DFT results

Ba2Nb2O7 (C2/m) was studied in r2SCAN shifted to the HSE06 gap, where its photon energy at which the direct absorption coefficient reaches 1 μm⁻¹ equals 6.02 eV, its calculated absorption threshold measured from the band-gap energy equals 0.21 eV, its photon energy at which the direct absorption coefficient reaches 10 μm⁻¹ equals 6.17 eV, its α_direct at λ = 589 nm equals 0.00 per μm and its ideal solar cell efficiency η (thickness L = 0.5 μm, direct absorption) equals 0.0 %.
Within r2SCAN shifted to the HSE06 gap, GaIMnO6 (P-31c) is found to have a photon energy at which the direct absorption coefficient reaches 1 μm⁻¹ of 3.24 eV, a calculated absorption threshold measured from the band-gap energy of 0.33 eV, a photon energy at which the direct absorption coefficient reaches 10 μm⁻¹ of 3.87 eV, an α_direct at λ = 589 nm of 0.00 per μm and an ideal solar cell efficiency η (thickness L = 0.5 μm, direct absorption) of 2.9 %.
Within r2SCAN shifted to the HSE06 gap, Bi4CsF13 (I-4) is found to have a photon energy at which the direct absorption coefficient reaches 1 μm⁻¹ of 6.71 eV, a calculated absorption threshold measured from the band-gap energy of 0.24 eV, a photon energy at which the direct absorption coefficient reaches 10 μm⁻¹ of 6.95 eV, an α_direct at λ = 589 nm of 0.00 per μm and an ideal solar cell efficiency η (thickness L = 0.5 μm, direct absorption) of 0.0 %.
Within r2SCAN+U shifted to the HSE06 gap, MnNd2O6Zn (C2/m) (remark: 4f levels left out) is found to have a photon energy at which the direct absorption coefficient reaches 1 μm⁻¹ of 3.71 eV, a calculated absorption threshold measured from the band-gap energy of 0.22 eV, a photon energy at which the direct absorption coefficient reaches 10 μm⁻¹ of 3.95 eV, an α_direct at λ = 589 nm of 0.00 per μm and an ideal solar cell efficiency η (thickness L = 0.5 μm, direct absorption) of 0.5 %.
Within r2SCAN shifted to the HSE06 gap, potassium pyrosulfate (C2/c) is found to have a photon energy at which the direct absorption coefficient reaches 1 μm⁻¹ of 8.53 eV, a calculated absorption threshold measured from the band-gap energy of 1.04 eV, a photon energy at which the direct absorption coefficient reaches 10 μm⁻¹ of 9.23 eV, an α_direct at λ = 589 nm of 0.00 per μm and an ideal solar cell efficiency η (thickness L = 0.5 μm, direct absorption) of 0.0 %.
K3La2CeS6 (C2/m) was studied in r2SCAN+rVV10 shifted to the HSE06 gap, where its photon energy at which the direct absorption coefficient reaches 1 μm⁻¹ equals 3.14 eV, its calculated absorption threshold measured from the band-gap energy equals 0.11 eV, its photon energy at which the direct absorption coefficient reaches 10 μm⁻¹ equals 5.40 eV, its α_direct at λ = 589 nm equals 0.00 per μm and its ideal solar cell efficiency η (thickness L = 0.5 μm, direct absorption) equals 2.1 %.
FrCl5 (C2/m) was studied in r2SCAN+rVV10 shifted to the HSE06 gap, where its photon energy at which the direct absorption coefficient reaches 1 μm⁻¹ equals 3.63 eV, its calculated absorption threshold measured from the band-gap energy equals 0.12 eV, its photon energy at which the direct absorption coefficient reaches 10 μm⁻¹ equals 3.74 eV, its α_direct at λ = 589 nm equals 0.00 per μm and its ideal solar cell efficiency η (thickness L = 0.5 μm, direct absorption) equals 0.8 %.
Within r2SCAN+rVV10 shifted to the HSE06 gap, C8H12O4S (P21) is found to have a photon energy at which the direct absorption coefficient reaches 1 μm⁻¹ of 5.43 eV, a calculated absorption threshold measured from the band-gap energy of 0.14 eV, a photon energy at which the direct absorption coefficient reaches 10 μm⁻¹ of 6.95 eV, an α_direct at λ = 589 nm of 0.00 per μm and an ideal solar cell efficiency η (thickness L = 0.5 μm, direct absorption) of 0.0 %.